Q: What does HSE06//r²SCAN+rVV10 give for the reaction HCl(g) → HCl(surface, split or whole) on rearranged amorphous SiO2 with free OH groups after adsorption of 4.1 HCl/nm² (1.45 nm² supercell) (remark: not checked against measurements; a rebuilt layer, which a real surface needn't reach; its edge-sharing tetrahedra may be unusually reactive; one patch of a glass that a learned potential made)?
A: The mean reaction energy (from zero up to this coverage) is -0.79 eV and the mean reaction energy (from 2.8 per nm² up to this coverage) is -0.18 eV.

Task: estimate the optB88-vdW//rev-vdW-DF2 result for the reaction AlH(Cp)* → Al(Cp)* + H* on Al/Ru-terminated RuAl(110) (remark: this method puts whole depositions too far uphill; an adsorbate's ring lies on the surface, and has nearly left its metal).
Answer: reaction energy (each species adsorbed separately) 0.10 eV

Q: What does r2SCAN meta-GGA give for an In atom (bonded to 6 O; 2.63 Å from the defect) at interstitial H (charge -1; as a hydroxyl; nearest metals Zn at 2.4 Å, Zn at 2.4 Å, In at 2.6 Å, Zn at 2.7 Å and In at 2.9 Å) in a-In-Zn-O (cation ratio In:Zn = 1:5) (remark: such values missed their lab check, which had only other elements; a learned potential made the glass; it may ionize in a larger cell; metals trap two of the electrons, and in HSE06 such forms are almost never as stable as charge +1)?
A: The quadrupole coupling C_Q of ¹¹⁵In is 197 MHz and the field-gradient asymmetry η is 0.49.

Task: estimate the HSE06 hybrid DFT result for oxygen vacancy with incorporated sulfur near the interface between amorphous HfO2 and the amorphous In2O3 beneath it (0.0 Å into the a-HfO2 from interface 1) (remark: one site in one model; shallow levels aren't counted; the defect moves or rebonds away from this site; includes a wider rearrangement of the stack; a more oxidized form may be more stable; its depth differs with its charge).
Answer: stable charge with the Fermi level at the VBM of amorphous In2O3 6 e and stable charge with the Fermi level at the CBM of amorphous In2O3 0.00 e

Task: estimate the ωB97X-D3(BJ) result for the gas-phase adduct of BBr3 with PH3 preceding protonolysis to BBr2PH2 and HBr (singlet spin state).
Answer: H-Br distance (bond that the reaction forms) 3.45 Å and H-Br Mayer bond order (bond that the reaction forms) 0.00

Q: What does HISS give for the H_{i}-Si_{Al} associate in alpha-alumina [R-3c, rhombohedral] (spin state with total moment 1 μB for defect charge -1 and 0 μB for defect charge -2, metastable form of the defect at charge -1) (remark: it has rearranged away from the named sites)?
A: The mass-weighted displacement ΔQ between the charge states (-1/-2) is 2.21 amu^½ Å and the largest displacement of an atom between the charge states (-1/-2) is 0.30 Å.

Q: What does harmonic transition-state theory on r²SCAN+rVV10//rev-vdW-DF2 give for Al(CH3)3* → Al(CH3)2* + CH3* on the (111) face of Al3Sc, Al/Sc-terminated, with 8.6 Cl nm⁻² preadsorbed (supercell area of 1.16 nm²) (remark: the same calculation in rev-vdW-DF2 missed its lab check on clean surfaces' barriers; the layer rearranges into a higher form than its reference, and a lower one may exist)?
A: The log10 of the backward rate constant in s⁻¹ (300 °C, per site at unit coverages) is -2.2.

Q: What does rev-vdW-DF2 give for atomic H adsorbed on Ru(0001) precovered with 1.9 Me-amd per nm² (1.59 nm² cell, Me-amd: N,N'-dimethylacetamidinate) (remark: this method missed its lab check on clean surfaces; the clean surface's cell may differ in width)?
A: The change in adsorption energy from the clean surface (positive if weaker) is 0.09 eV.

Task: estimate the r²SCAN+rVV10 result for a neutral Al atom on C's site in clean diamond(001)-2×1 (1.01 nm² cell) (remark: this method missed its lab check; includes a rearrangement of the surface; its electronic state is in doubt).
Answer: segregation energy from the ninth atomic layer to the third atomic layer (under a dimer row) (negative if favourable) -5.43 eV and segregation energy from the ninth atomic layer to the fourth atomic layer (under a dimer row) (negative if favourable) -0.83 eV

Task: estimate the r²SCAN on r²SCAN+rVV10 geometries result for a Cl atom (bonded to Hf, and to Si of the surface; one of 2 alike) of intact adsorbed HfCl4 on adsorbate-free β-Si3N4(10-10) (at a coverage of 0.76/nm²) (remark: partly dissociated, with a bond stretched by over 18%; at best metastable, as a reacted form is lower).
Answer: Bader charge of Cl (ground state) -0.72 e, Bader charge of Cl (with the core hole, counting its charge) 0.00 e and adsorbate's gain of Bader electrons with the core hole (which overstates the charge transfer) 0.22

Q: What does B3LYP-D4/C-PCM with 12 explicit outer waters give for [Cu(C6H4N3)2]− in water (linear, singlet, ligand bound by 2 ring N; ligand, in any protonation state: benzotriazole)?
A: The mean bond length from Cu to the ligand's ring N is 1.881 Å, the number of hydrogen bonds donated to the outer waters is 0.00 and the number of hydrogen bonds accepted from the outer waters is 5.

Q: What does r²SCAN ΔSCF on r²SCAN+rVV10 geometries give for a surface Rh atom (bonded to 9 Rh, and to Ti of the adsorbate; 0.1 Å above the adsorbate-free surface's top heavy atom) beside reacted TiI4 (split into I3Ti (on Rh) and I (on Rh)) on clean (111) surface of rhodium (at a coverage of 1.01/nm²) (remark: its lab check passed, but had no case like this; other products may be lower)?
A: The core-level Rh 3d5/2 binding energy (from the Fermi level, calibrated to one measured line) is 307.11 eV, the core-level Rh 3d5/2 binding-energy shift (relative to the substrate's own line) is -0.11 eV, the initial-state part of the Rh 3d5/2 shift (relative to the substrate's own line) is -0.47 eV and the final-state (screening) part of the Rh 3d5/2 shift (relative to the substrate's own line) is 0.36 eV.

Task: estimate the r2SCAN meta-GGA result for an O atom (bonded to 2 Ga; 3.01 Å from the defect) at interstitial H (charge -1; as H on metal; nearest metals Ga at 1.6 Å, Ga at 2.7 Å, Zn at 3.0 Å, Zn at 3.0 Å and Ga at 3.1 Å) in a-Ga-Zn-O (cation ratio Ga:Zn = 2:1) (remark: such values missed their lab check; a learned potential made the glass; usually not the lowest form at this charge).
Answer: quadrupole coupling C_Q of ¹⁷O 5.25 MHz and field-gradient asymmetry η 0.82

Q: What does r2SCAN meta-GGA give for the Au_{Al} defect in InAlP2 [P-4m2, tetragonal] (remark: this charge state isn't settled)?
A: The distance from the Au atom to its nearest neighbour, P (charge +1) is 2.39 Å, the displacement of the Au atom from the lattice site (charge +1) is 0.15 Å, the distance from the Au atom to its nearest neighbour, P (charge 0) is 2.43 Å, the displacement of the Au atom from the lattice site (charge 0) is 0.03 Å, the distance from the Au atom to its nearest neighbour, P (charge -1) is 2.44 Å and the displacement of the Au atom from the lattice site (charge -1) is 0.04 Å.

Task: estimate the r2SCAN meta-GGA result for P substituting for Co at the coincidence interface of B20 CoSi(001) with Ta-terminated WC-type TaN(0001) (substituting for Co 0.9 Å from the interface plane, one solute atom per 1.54 nm², matched at 8:21 surface cells, rotated by 0°, TaN strained by -0.5% and -1.5%) (remark: not checked against measurements; an idealized interface, with no sites tried inside the TaN; r2SCAN probably overstates its magnetism; a lower, rearranged form isn't counted; the host has moments that may be an artifact; the interface was relaxed in a higher electronic state).
Answer: segregation energy from a substitutional site in bulk CoSi (negative if bound) -2.57 eV

Q: What does harmonic transition-state theory on optB88-vdW//rev-vdW-DF2 give for O transfer to the surface (MoO2Br2* → MoOBr2* + O*) on the Si-terminated Mo3Si(110) slab with a preadsorbed I layer of 5.9 atoms nm⁻² (supercell area of 1.35 nm²) (remark: the same calculation in rev-vdW-DF2 missed its lab check on clean surfaces' barriers; the layer rearranges into a higher form than its reference, and a lower one may exist; may be too fast, as any rise to the separated fragments isn't counted)?
A: The log10 of the forward rate constant in s⁻¹ (200 °C) is 8.9, the log10 of the forward rate constant in s⁻¹ (300 °C) is 9.6, the log10 of the forward rate constant in s⁻¹ (400 °C) is 10.1 and the log10 of the reaction probability per collision from the gas (300 °C, if the layer doesn't block it) is -4.2.

Task: estimate the r²SCAN+rVV10 result for the band of the bend of NH bonded to three Ga (2 modes per cell) at the reacting site after the step N-H* + HfCl4 → N-HfCl3* + HCl on GaN(10-10), with one NH2 on each top Ga and one H on each top N (1.0 nm² cell) (remark: the product may have lower forms).
Answer: harmonic wavenumber of the band's lowest mode 973 cm-1, harmonic wavenumber of the band's highest mode 1006 cm-1, harmonic wavenumber (as seen by a field normal to the surface) 989 cm-1 and harmonic wavenumber (as seen by a field parallel to the surface) 982 cm-1

Q: What does r2SCAN meta-GGA give for the Si_C defect near the SiO2/4H-SiC interface, polar-face model 3 (6.4 Å into the 4H-SiC from interface 1, the Si face, (0001), of 4H-SiC against SiO2, at a site bonded to 4 Si, Fermi level at the VBM of 4H-SiC, against Si and graphite) (remark: one site in one model; not checked against measurements)?
A: The formation energy (charge +2) is 4.35 eV, the formation energy (charge +1) is 4.09 eV and the formation energy (charge 0) is 4.21 eV.

Task: estimate the r2SCAN meta-GGA result for the Ti_{Si}-N_{C} associate in 4H-silicon carbide (4H phase, q = +1, C and Si lattice sites with 4 C–Si distances of 1.88–1.90 Å and 4 Si–C distances of 1.88–1.89 Å, respectively).
Answer: Bader charge of Si (one atom 2.3 Å from the defect's centre) 2.78 e, Bader charge of Si (mean over 2 atoms 2.4 Å from the defect's centre) 2.78 e, Bader charge of C (one atom 2.5 Å from the defect's centre) -2.48 e, Bader charge of C (mean over 2 atoms 2.6 Å from the defect's centre) -2.47 e, Bader charge of C (one atom 2.9 Å from the defect's centre) -2.72 e and Bader charge of C (mean over 4 atoms 3.2 Å from the defect's centre) -2.73 e

Task: estimate the r2SCAN meta-GGA result for vacancy-assisted diffusion of substitutional S on O sites in argutite (germanium dioxide) (path: the lowest for long-range travel, charge 0) (remark: a rival form or path lies close; not checked against measurements).
Answer: migration volume (positive if pressure raises the barrier) 14.8 Å³, slope of the migration barrier with tensile biaxial strain in the (001) plane -276 meV/%, slope of the migration barrier with tensile strain under uniaxial stress along [100] (minimum over orientations) -86 meV/% and slope of the migration barrier with tensile strain under uniaxial stress along [100] (maximum over orientations) -61 meV/%

Q: What does DFT (PBEsol) give for the band of the symmetric C-H stretch of CH3 bonded to Al (one mode per cell) at the reacting site after the step AlMe3 → AlMe2* + Me* on clean (110) surface of molybdenum (1.1 nm² surface cell) (remark: the product may have lower forms)?
A: The mean length of the stretching bonds is 1.104 Å.

Task: estimate the ωB97M-V/SMD//B3LYP-D4 result for Si-H bond breaking of SiH(GeH3)2-H, modeling SiGe, by water with the help of H3PO4 in aqueous medium (3 more waters included explicitly, 1 mol dm⁻³ etchant, proceeds directly with no adduct) (remark: this method missed its lab check).
Answer: gas-phase electronic part of the Gibbs energy barrier at 25 °C 93.1 kJ/mol, continuum solvation part of the Gibbs energy barrier at 25 °C -4.5 kJ/mol, zero-point part of the Gibbs energy barrier at 25 °C -3.9 kJ/mol, thermal enthalpy part of the Gibbs energy barrier at 25 °C -0.7 kJ/mol and entropic (-TΔS) part of the Gibbs energy barrier at 25 °C 55.3 kJ/mol

Task: estimate the DD-r²SCAN result for the Se_{Si}-Ge_{Si} associate in diamond cubic silicon [Fd-3m, cubic] (μ_tot(q = +1) = 1 μB, μ_tot(q = 0) = 0 μB) (remark: such barriers missed their lab check, and real ones can be far lower).
Answer: Marcus capture barrier (electron capture at charge +1) 0.85 eV

Task: estimate the RPBE on r²SCAN geometries result for Ta migration by the vacancy mechanism in WC [P-6m2] (on W's site, paired with a vacancy of W) (remark: not checked against measurements; activation energies built on it missed their lab check).
Answer: migration barrier (within the (001) plane) 3.85 eV, upper bound on the migration barrier (in all three dimensions) 3.93 eV and top of the highest hop in which the guest moves (above the lowest guest-vacancy pair) 3.08 eV